Simulation summary

compound; space group; case; theory; remark; result
ordered inverse spinel O4SnZn2; P4122; Se_O, 8d lattice site, coordination shell of 3 zinc and 1 tin atoms, mean neighbour distance 2.04 Å; DFT (r2SCAN); -; "distance from the Se atom to its nearest neighbour, O (charge +4) 1.81 Å; displacement of the Se atom from the lattice site (charge +4) 1.66 Å; distance from the Se atom to its nearest neighbour, O (charge +2) 1.90 Å; displacement of the Se atom from the lattice site (charge +2) 0.62 Å; distance from the Se atom to its nearest neighbour, Zn (charge +1) 2.39 Å; displacement of the Se atom from the lattice site (charge +1) 0.40 Å"
bare GaAs(110) surface; -; "surface As atom (bonded to H and 3 Ga; 0.4 Å below the adsorbate-free surface's top heavy atom) beside the adsorbed product of the step MeOH → OMe* + H* (MeOH dissociates at a bond to H), coverage = 0.74/nm2"; HSE06 ΔSCF on r2SCAN+rVV10 geometries; "its lab check passed, but had no case like this; the product may have lower forms"; core-level As 3d5/2 binding-energy shift (relative to the substrate's own line) 0.64 eV
P2O5-SiO2 glass with an atomic ratio Si:P of 8:1 (model composition Si32P4O74); -; reaction P-O + H2S → P-SH + H-O of one molecule with one P-O bond, P–O scission at a site chosen as representative, 1.56 Å bond, target P bound to 4 O, leaving-group O shared by 1 P and 1 Si with a bridging angle of 153°; PBE0-D3(BJ) on r2SCAN+rVV10 geometries; "the same calculation in r2SCAN+rVV10 missed its lab check on reaction energies; the glass is a bond-switching model"; reaction energy (from the free gas and the empty glass, negative if favourable) 0.71 eV
4H-SiC; P63mc; Pd on Si's site, 4H polytype, charge -2, spin 1, on the hexagonal site of Si, about C3v symmetry, nucleus: Si with 4 C at 1.83 to 1.90 Å, 3.07 Å from the atom with the most spin, mean of 6 alike; PBEsol on HSE06 geometries; "the ground state is unsure; the isotropic part lacks core polarization"; "isotropic ²⁹Si hyperfine coupling a -1.44 MHz; axial ²⁹Si hyperfine coupling b (A∥ = a + 2b) -0.26 MHz"
α-cristobalite SiO2(101) with 4.9 single silanols per nm²; -; "band of the O-H stretch of weakly hydrogen-bonded OH bonded to Si (the higher in wavenumber of 2 such; one mode per cell) at the reacting site after the step Hf-O-H* + AlMe3 → Hf-O-AlMe2* + CH4 (earlier: HfCl4 binds at O-H and loses Cl as HCl, then H2O replaces the grafted group's Cl with OH, releasing HCl (three times)), 1.6 nm² cell"; DFT-PBEsol; "not checked against measurements; the product may have lower forms"; infrared intensity (per cell, field normal to the surface) 12 km/mol
the aqueous cleavage of the Al-N bond of Al(OH)F(H2O)-NHAl(OH)2(H2O) (a cluster model of AlN) by water; -; 3 further explicit waters, in pure water, hydrolysis; ωB97M-V/SMD//B3LYP-D4; "this method missed its lab check; the metal has fewer neighbors than in many solids, so may react far more easily than its film; the metal may hold too few waters; ωB97M-V's barriers on metals are below measured ones; forms with a further bridge, which can be much lower, were left out"; "gas-phase electronic part of the Gibbs energy barrier at 25 °C 68.8 kJ/mol; continuum solvation part of the Gibbs energy barrier at 25 °C -8.3 kJ/mol; zero-point part of the Gibbs energy barrier at 25 °C -9.4 kJ/mol; thermal enthalpy part of the Gibbs energy barrier at 25 °C -2.5 kJ/mol; entropic (-TΔS) part of the Gibbs energy barrier at 25 °C 4.8 kJ/mol"
2×1-reconstructed Si(100) surface with each dimer atom capped by a single hydrogen atom; -; reaction Si-H* + Si3H8 → Si-SiH2(SiH3)* + SiH4 (ligand exchange on a hydrogen-ended surface), in-plane supercell area of 1.18 nm²; r2SCAN+rVV10; -; "H-Si distance at the transition state (a bond that the reaction forms) 1.78 Å; Si-Si distance at the transition state (a bond that the reaction forms) 2.57 Å; Si-H distance at the transition state (a bond that the reaction breaks) 1.86 Å; Si-Si distance at the transition state (a bond that the reaction breaks) 2.52 Å; lower bound on the transition state's imaginary frequency 592 cm-1"
a-InGaO (In:Ga = 1:5); -; "Ga atom (bonded to 4 O; to 5 O without the defect; 3.08 Å from the defect) at an O vacancy (charge +2; the missing O was bonded to 3 Ga; nearest metals Ga at 2.1 Å, Ga at 2.4 Å, Ga at 3.0 Å, Ga at 3.1 Å and Ga at 3.6 Å)"; DFT (r2SCAN); "not checked against measurements; a learned potential made the glass; includes a lasting rearrangement of the glass; without the cell's charged background, about 0.2 eV higher per unit of positive charge; with the core hole its sign may differ"; "initial-state Ga 1s binding-energy shift (relative to its element's mean in the defect-free film) -0.30 eV; initial-state Ga 1s binding-energy shift (relative to the same atom without the defect) -0.01 eV"
gaseous EtCOMe; -; name: 2-butanone; G0W0@ωB97X-D3(BJ)//ωB97X-D3(BJ); not checked against measurements; "binding energy of occupied level 10 (counted from the highest, with levels of like energy grouped) 21.3 eV; binding energy of occupied level 11 (counted from the highest, with levels of like energy grouped) 23.9 eV; binding energy of occupied level 12 (counted from the highest, with levels of like energy grouped) 25.2 eV; binding energy of occupied level 13 (counted from the highest, with levels of like energy grouped) 32.0 eV"
monoclinic Ga2O3; -; (Cl_O + Ca_Ga) complex, charge +1, spin 1/2, on the O site with 3 Ga at a mean 1.91 Å and the Ga site with 6 O at a mean 2.00 Å, about C1 symmetry, nucleus: Ga with 6 O at 1.92 to 2.07 Å, 2.07 Å from the atom with the most spin; hybrid DFT (HSE06); the isotropic part lacks core polarization; "isotropic ⁶⁹Ga hyperfine coupling a -46.2 MHz; axial ⁶⁹Ga hyperfine coupling b (A∥ = a + 2b) -0.60 MHz"
the aqueous oxidation of the Si-Si bond of SiH-Si at a corner of a ten-atom cage cut from silicon and capped with H, as on a (111) face (a cluster model of silicon) by H2O2 with HCl; -; 3 further explicit waters, etchant at 1 mol/L, its parts already together, one-step oxidation; ωB97M-V/SMD//B3LYP-D4; this method missed its lab check; "electronic energy of the reactant complex relative to the separated reactants -21.0 kJ/mol; electronic energy of the transition state relative to the separated reactants (2 Si-O bonds form, Si-Si breaks, O-O breaks and 2 H transfers) 76.2 kJ/mol; electronic energy of the product complex relative to the separated reactants -495.2 kJ/mol"
MgO (magnesium oxide); Fm-3m; (V_Mg + Ti_Mg) complex, charge +2, spin 1, about C2v symmetry, nucleus: Ti with 6 O at 1.88 to 2.10 Å, part of the defect, 4.58 Å from the atom with the most spin; hybrid DFT (HSE06); HSE06, which gave the structure, may spread the hole too far; "net spin on the atom (in its Voronoi cell) -0.002 electrons; net d spin on the atom (in its PAW sphere) -0.002 electrons"
low-density a-InGaZnO4 model with ρ = 4.75 g·cm⁻³; -; O atom (neighbours Zn at 1.84 Å (which has 3 O), Zn at 1.85 Å (4 O), Zn at 1.96 Å (4 O)), sample 6, generated by quenching, no defect introduced, smeared by 1 eV, energy axis anchored to the peak position measured for ZnO; LAK with a full core hole on r2SCAN geometries; "such values missed their lab check; a learned potential made the glass"; "onset of the O K-edge absorption (where the cross-section reaches 0.25 Mb) 531.45 eV; centroid of the O K-edge absorption (over 528 to 548 eV) 538.59 eV; peak energy of the O K-edge absorption (1st of 2 peaks) 533.5 eV; peak energy of the O K-edge absorption (2nd of 2 peaks) 539.1 eV"
a bilayer of BiTeCl (Te-Bi-Cl from the bottom) in AbC AcB stacking; -; sites lettered from the bottom, anions in capitals; HSE06 on r2SCAN+rVV10 geometries; not checked against measurements; computed band gap 1.46 eV
S-covered ZrN(100) at a coverage of 1.2 S atoms/nm², starting from the clean surface; -; reaction S(g) → S(surface), surface area of 0.84 nm² per cell; RPBE//r2SCAN+rVV10; not checked against measurements; mean reaction energy (from zero up to this coverage) -4.30 eV
originally unterminated anatase TiO2(001) in which 5.5 oxygen atoms per nm² have each been exchanged for 2 bromine; -; surface area of 1.28 nm² per cell; HSE06//r2SCAN+rVV10; "a rebuilt layer, which a real surface needn't reach; the starting surface has a lower form"; "highest occupied level of the slab's upper half (relative to vacuum) -7.92 eV; lowest unoccupied level of the slab's upper half (relative to vacuum) -5.66 eV"